Formula, Case, Theory, Remark, Bond dissociation energy at 0 K [eV]
gas-phase dissociation Si(CH2SiMe3)F3 → SiF3 + CH2SiMe3, -, r2SCAN-D4//ωB97X-D3(BJ), not checked against measurements, 4.11
unimolecular decomposition of CH3CF2CH3(g) to CH3CFCH3(g) and F(g), "parent molecule: 2,2-difluoropropane", B2GP-PLYP-D3(BJ)//ωB97X-D3(BJ), not checked against measurements, 5.11
gas-phase dissociation MnMe → Mn + CH3, -, B2GP-PLYP-D3(BJ)//ωB97X-D3(BJ), not checked against measurements; a ground state's spin is unsure, 1.22
gas-phase dissociation ZnH(iPr) → Zn(iPr) + H, -, CCSD(T)//ωB97X-D3(BJ), not checked against measurements, 3.27